DFT results

Crystal; Case; Theory; Remark; Result
ZnO(10-10) (wurtzite, hydroxylated, terminal OH 3.0/nm², bridging OH 3.0/nm², H2O 3.0/nm²); band of the symmetric O-H stretch of hydrogen-bonded OH2 bonded to Zn (4 modes per cell), cell area 1.3 nm²; r2SCAN+rVV10; "such values missed their lab check in r2SCAN+rVV10; rough for a hydrogen-bonded group"; anharmonic wavenumber (Morse estimate) 2721 cm-1
TiO2:Al,H (rutile, 1 Al_Ti + 1 H_i in 8 f.u.); (110) film commensurately strained to a IrO2 substrate, minimum-energy configuration among those examined, P1, ideal rutile axes ordered a ≤ b; LDA; "not checked against measurements; the cell is polar, so this may be a frozen ferroelectric's response; undoped rutile TiO2 comes out much too soft; includes local shifts around the defects"; ionic polarization from formal charges 34.0 μC/cm²